Q: What does PBEsol give for Pd diffusion along the Σ11 (113)[1-10] symmetric tilt grain boundary in fcc Rh (remark: the same calculation in r2SCAN missed its lab check)?
A: The segregation energy relative to the most stable site in bulk Rh (negative = favourable) is -0.16 eV.